Computed values

Formula & Symmetry & Method & Remark & Energy of mixing from NaBr and LiBr in the Fm-3m structure [meV/atom] \\
\hline
LiNaBr₂ & No. 123 & r2SCANh & doubtful: it includes the strain energy of another functional's geometry & 24.03 \\